Simulation summary

[optB88-vdW//r2SCAN+rVV10] clean TiN(100) surface, reaction [C6H6N]* + Mo(PhEt)2 → [C6H6N]Mo(PhEt)* + PhEt (Mo(PhEt)2 = bis(ethylbenzene)molybdenum) at a full inhibitor layer of aniline (bound by aniline → C6H6N* + ½ H2; 4.5 per nm²), 1.78 nm² surface unit cell (remark: not checked against measurements; from a constrained structure, not a true saddle): energy barrier with respect to the adsorbed state = 6.25 eV
[HSE06] AuCu3-type LuPd3, r2SCAN-relaxed structure: areal ballistic conductance for transport normal to the (001) plane = 0.440 ×10¹⁵ S/m², areal ballistic conductance for transport normal to the (110) plane = 0.470 ×10¹⁵ S/m², areal ballistic conductance for transport normal to the (111) plane = 0.499 ×10¹⁵ S/m²
[r2SCAN+rVV10] otherwise H-terminated Si(001)-(2×1) with a top layer of Ge, reaction PHC(CH3)3* → PH2* + CH2C(CH3)2(g) (β-hydride elimination; the group's β H atom goes to the P atom that bore the alkyl) at the two atoms of one dimer (Ge-PHC(CH3)3 and Ge-H), surface cell area 2.36 nm²: ΔE_ZPE of activation = -0.17 eV, ZPE correction to the reaction energy, with separated products as the final state = -0.19 eV
[r2SCAN+SOC + Boltzmann transport with a constant relaxation time] LaPdHg (#189), r2SCAN-relaxed structure (remark: the same calculation in r2SCAN missed its lab check on Hall coefficients for a constant mean free path): normal Hall coefficient at 295 K (low field along a, negative for n-type conduction) = -2.64 ×10⁻¹⁰ m³/C, 295 K low-field ordinary Hall coefficient (B along c, electrons negative, holes positive) = 3.87 ×10⁻¹⁰ m³/C, orientationally averaged weak-field ordinary Hall coefficient at 295 K = -0.469 ×10⁻¹⁰ m³/C
[ωB97X-D3(BJ)] gaseous AlH(PH3)⁻, doublet, anion of: hydrido(phosphine)aluminium: net atomic charge of aluminum in the Hirshfeld scheme = -0.60 e, Hirshfeld partial charge on the terminal hydrogen bound to the central aluminum = -0.26 e, Hirshfeld fragment charge q(phosphine) = -0.14 e, Al Hirshfeld spin population = 0.66, Hirshfeld spin density on the terminal H of the central Al atom = 0.03, integrated Hirshfeld spin density on the phosphine ligand = 0.31
[ωB97M-V//ωB97X-D3(BJ)] gas-phase dissociation C5F10O⁻ → i-C3F7⁻ + CF3CO, parent molecule: perfluoro(3-methyl-2-butanone) (remark: not checked against measurements): ΔE of dissociation at 0 K = 2.26 eV
[LDA] zinc blende AlN with Mg on 2.08% of the cation sites and O on 2.08% of the anion sites, stress-free, one quasi-random Al47MgN47O cell (remark: not checked against measurements): lattice constant a = 4.347 Å
[PBEsol] zincblende AlN with 4.17% of the cations replaced by Mg and 4.17% of the anions by O, 0 GPa, Al46Mg2N46O2 quasirandom supercell, single configuration (remark: the same calculation in HSE06 missed its lab check): calculated band-gap energy (counting any defect levels) = 2.98 eV